Simulation summary

Formula, Space group, Method, Result
PbSi₉, "I-4, tetragonal", PET-OMat-S (machine-learned potential), G_Hill 50.73 GPa; E_VRH 124.8 GPa; elastic constant C11 135.0 GPa; elastic constant C12 42.56 GPa; elastic constant C13 52.43 GPa; elastic constant C33 127.8 GPa
Cd₂Sn₂AsP₃, "Pc, monoclinic", PET-OMAD-S (machine-learned potential), "G_Hill 26.55 GPa; E_VRH 69.23 GPa; maximum phonon frequency at Γ (simulation cell) 340.4 cm⁻¹; relative energy E_rel (reference: C2 ordering) 24.97 meV/atom; polycrystalline Poisson's ratio ν (Hill average) 0.304; speed of sound (longitudinal, polycrystalline) 4.313 km/s"